Calculated properties

- clean m-ZrO2(-111), C atom (bonded to H, 2 C and Hf; one of 5 alike) of intact adsorbed HfCp(NMe2)3, surface coverage 0.75 nm⁻²: HSE06 ΔSCF on r2SCAN+rVV10 geometries (remark: its lab check passed, but had no case like this) C 1s core-level binding energy (CLBE, from the surface's pre-adsorption vacuum level, aligned to one measured peak) 289.59 eV
- β-Si3N4 (0001) with surface densities of 6.0 nm⁻² for NH2 and 6.0 nm⁻² for NH, C atom (bonded to 2 H, O and C; one of 4 alike) of intact adsorbed Hf(OEt)4, surface coverage 0.67 nm⁻²: r2SCAN ΔSCF on r2SCAN+rVV10 geometries (remark: its lab check passed, but had no case like this) C 1s core-level binding energy (CLBE, from the surface's pre-adsorption vacuum level, aligned to one measured peak) 290.41 eV
- amorphous SiO2 after drying, with 1.4 free OH/nm² and exposed, strained Si centers, C atom (bonded to 2 H, C and Ru) of intact adsorbed (2,4-dimethylpentadienyl)(ethylcyclopentadienyl)ruthenium, surface coverage 0.69 nm⁻²: HSE06 ΔSCF on r2SCAN+rVV10 geometries (remark: its lab check passed, but had no case like this; one small patch, and a learned potential made the glass; the surface is metastable, as it has a lower form) C 1s core-level binding energy (CLBE, from the surface's pre-adsorption vacuum level, aligned to one measured peak) 290.51 eV
- gaseous (1,3-cyclohexadiene)(methylcyclopentadienyl)iridium (Ir(MeCp)(chd)), C atom (bonded to 3 H and C), isolated molecule: PBEsol ΔSCF on r2SCAN+rVV10 geometries (remark: its lab check passed, but lacked some of these elements) C 1s CEBE (vs. vacuum, calibrated to one measured line) 290.60 eV, C 1s chemical shift referenced to the carbon atom bonded to 4 H in the free CH4 molecule -0.24 eV
- hydrogen-passivated Si(110) surface with one H per outermost Si atom, C atom (in C5H9O2; bonded to H, O and 2 C) of reacted acetylacetone (enol) (turned into C5H9O2 (with H from the slab, on Si)), surface coverage 0.80 nm⁻²: PBEsol ΔSCF on r2SCAN+rVV10 geometries (remark: other products may be lower) C 1s core-level binding energy (CLBE, from the surface's pre-adsorption vacuum level, aligned to one measured peak) 291.10 eV
- Mo(110) slab with a p(2×1) array of O adatoms in threefold-coordinated hollows (½ monolayer), C atom (bonded to 2 N, and to Mo of the surface) of intact adsorbed 1,3-dimethylimidazol-2-ylidene, surface coverage 0.89 nm⁻²: RPBE ΔSCF on r2SCAN+rVV10 geometries (remark: its lab check passed, but had no case like this) C 1s BE (vs. E_F, one-point calibration to experiment) 285.54 eV
- clean W(110), C atom (in C2H5; bonded to 3 H and C, and to W of the surface; one of 2 alike) of reacted AlEt3 (split into C2H5Al (on W) and 2 × C2H5 (on W)), surface coverage 0.88 nm⁻²: RPBE ΔSCF on r2SCAN+rVV10 geometries (remark: its lab check passed, but had no case like this; other products may be lower) C 1s BE (vs. E_F, one-point calibration to experiment) 285.32 eV
- clean Cu(111), C atom (in C6H15InN; bonded to 2 H, N and C) of reacted (3-dimethylaminopropyl)dimethylindium (split into C6H15InN (on Cu) and CH3 (on Cu)), surface coverage 1.14 nm⁻²: RPBE ΔSCF on r2SCAN+rVV10 geometries (remark: its lab check passed, but had no case like this; other products may be lower) C 1s BE (vs. E_F, one-point calibration to experiment) 285.70 eV
- gaseous butanal, C atom (bonded to H, O and C), molecule in isolation: r2SCAN ΔSCF on r2SCAN+rVV10 geometries C 1s CEBE (vs. vacuum, calibrated to one measured line) 293.65 eV, C 1s chemical shift referenced to the carbon atom bonded to 4 H in the free CH4 molecule 2.81 eV, initial-state part of BE(C 1s) − BE(1s of C bonded to 4 H in CH4 gas) 3.09 eV, screening term in ΔE_B(C 1s) relative to C bound to 4 H in CH4(g) -0.28 eV
- clean Ru(0001), C atom (bonded to 3 H and Pt, and to Ru of the surface; one of 2 alike) of intact adsorbed Pt(MeCp)Me3, surface coverage 0.99 nm⁻²: r2SCAN ΔSCF on r2SCAN+rVV10 geometries (remark: its lab check passed, but had no case like this; partly dissociated, with a bond stretched by over 18%; at best metastable, as a reacted form is lower) C 1s BE (vs. E_F, one-point calibration to experiment) 283.72 eV
- clean NiSi(010) (Pnma setting, b the shortest axis), C atom (in CO; bonded to O, and to Ni of the surface) of reacted Mo(CO)6 (split into C5MoO5 (on Ni and Si) and CO (on Ni)), surface coverage 0.89 nm⁻²: RPBE ΔSCF on r2SCAN+rVV10 geometries (remark: its lab check passed, but had no case like this; the thin slab distorts; the surface is metastable, as it has a lower form; other products may be lower) C 1s BE (vs. E_F, one-point calibration to experiment) 286.10 eV
- gaseous triethoxyarsine (As(OEt)3), C atom (bonded to 2 H, O and C; one of 3 alike), molecule in isolation: RPBE ΔSCF on r2SCAN+rVV10 geometries (remark: its lab check passed, but lacked some of these elements) C 1s CEBE (vs. vacuum, calibrated to one measured line) 291.86 eV, C 1s chemical shift referenced to the carbon atom bonded to 4 H in the free CH4 molecule 1.02 eV
- clean C54 TiSi2(001) surface, C atom (bonded to O, and to 2 Si and Ti of the surface) of intact adsorbed CO, surface coverage 0.64 nm⁻²: RPBE ΔSCF on r2SCAN+rVV10 geometries (remark: its lab check passed, but had no case like this; the thin slab distorts; the surface is metastable, as it has a lower form) C 1s BE (vs. E_F, one-point calibration to experiment) 284.01 eV
- clean TiN(100) surface, C atom (bonded to H, 2 C and Zr; one of 5 alike) of intact adsorbed ZrCp(NMe2)3, surface coverage 0.86 nm⁻²: r2SCAN ΔSCF on r2SCAN+rVV10 geometries (remark: its lab check passed, but had no case like this; the hole is probably overscreened in this small cell; a charge-transfer final state, so the main line may lie higher) C 1s BE (vs. E_F, one-point calibration to experiment) 285.43 eV
- gaseous tris(N,N'-diisopropylformamidinato)indium (In(iPr-fmd)3), C atom (bonded to H and 2 N; one of 3 alike), molecule in isolation: r2SCAN ΔSCF on r2SCAN+rVV10 geometries (remark: its lab check passed, but lacked some of these elements) C 1s CEBE (vs. vacuum, calibrated to one measured line) 291.28 eV, C 1s chemical shift referenced to the carbon atom bonded to 4 H in the free CH4 molecule 0.44 eV, initial-state part of BE(C 1s) − BE(1s of C bonded to 4 H in CH4 gas) 2.00 eV, screening term in ΔE_B(C 1s) relative to C bound to 4 H in CH4(g) -1.56 eV
- pristine CoSi2(111) terminated by a complete Si–Co–Si triple layer, C atom (bonded to 3 H and Al, and to Co of the surface) of intact adsorbed AlMe3, surface coverage 0.91 nm⁻²: RPBE ΔSCF on r2SCAN+rVV10 geometries (remark: its lab check passed, but had no case like this; at best metastable, as a reacted form is lower) C 1s BE (vs. E_F, one-point calibration to experiment) 283.82 eV
- hydroxylated wurtzite ZnO(0001) (5.6 bridging OH/nm²), C atom (in C2H5S; bonded to 2 H, C and S) of the adsorbed product of the step OH* + EtSH → SEt* + H2O, surface coverage 0.92 nm⁻²: HSE06 ΔSCF on r2SCAN+rVV10 geometries (remark: its lab check passed, but had no case like this; the slab has an unscreened polarization field; the slab's own field lowers the top's lines by roughly 0.2 eV against the substrate's; the product may have lower forms) C 1s core-level binding energy (CLBE, from the surface's pre-adsorption vacuum level, aligned to one measured peak) 288.92 eV
- clean AlN(10-10) surface, C atom (in C4H13N2Si; bonded to 3 H and N; one of 4 alike) of reacted SiH(NMe2)3 (split into C4H13N2Si (on Al and N) and C2H6N (on Al)), surface coverage 1.08 nm⁻²: r2SCAN ΔSCF on r2SCAN+rVV10 geometries (remark: its lab check passed, but had no case like this; other products may be lower) C 1s core-level binding energy (CLBE, from the surface's pre-adsorption vacuum level, aligned to one measured peak) 290.90 eV
- clean NiAl(110) surface, C atom (bonded to 3 H and C; one of 2 alike) of intact adsorbed AlMe2(OiPr), surface coverage 1.08 nm⁻²: PBEsol ΔSCF on r2SCAN+rVV10 geometries (remark: its lab check passed, but had no case like this) C 1s BE (vs. E_F, one-point calibration to experiment) 284.56 eV
- gaseous butanethiol (BuSH), C atom (bonded to 2 H and 2 C; the lower in binding energy of 2 such), molecule in isolation: RPBE ΔSCF on r2SCAN+rVV10 geometries C 1s CEBE (vs. vacuum, calibrated to one measured line) 290.59 eV, C 1s chemical shift referenced to the carbon atom bonded to 4 H in the free CH4 molecule -0.25 eV
- amorphous Al2O3 with 7.2 F per nm², C atom (bonded to 3 H, and to Al of the surface) of intact adsorbed AlMe3, coverage 0.90 per nm²: r2SCAN ΔSCF on r2SCAN+rVV10 geometries (remark: its lab check passed, but had no case like this; one small patch, and a learned potential made the glass; the surface is metastable, as it has a lower form; partly dissociated, with a bond stretched by over 18%; at best metastable, as a reacted form is lower; a bond of the surface opens) C 1s core-level binding energy (CLBE, from the surface's pre-adsorption vacuum level, aligned to one measured peak) 290.55 eV
- clean Ir(111), C atom (in C14H17Ru; bonded to 3 C, and to Ir of the surface) of reacted Ru(EtCp)2 (split into C14H17Ru (on Ir) and H (on Ir)), surface coverage 0.98 nm⁻²: PBEsol ΔSCF on r2SCAN+rVV10 geometries (remark: its lab check passed, but had no case like this; other products may be lower) C 1s BE (vs. E_F, one-point calibration to experiment) 284.50 eV
- clean RuAl(110) surface, C atom (bonded to 2 H and C, and to 2 Ru of the surface; one of 2 alike) of intact adsorbed (2,4-dimethylpentadienyl)(ethylcyclopentadienyl)ruthenium, surface coverage 1.00 nm⁻²: RPBE ΔSCF on r2SCAN+rVV10 geometries (remark: its lab check passed, but had no case like this; partly dissociated, with a bond stretched by over 18%) C 1s BE (vs. E_F, one-point calibration to experiment) 284.22 eV
- a-HfO2 with OH coverage of 6.7 nm⁻², C atom (bonded to H, 2 C and Hf; one of 5 alike) of intact adsorbed HfCp(NMe2)3, surface coverage 0.84 nm⁻²: r2SCAN ΔSCF on r2SCAN+rVV10 geometries (remark: its lab check passed, but had no case like this; one small patch, and a learned potential made the glass; at best metastable, as a reacted form is lower; a bond of the surface opens) C 1s core-level binding energy (CLBE, from the surface's pre-adsorption vacuum level, aligned to one measured peak) 289.26 eV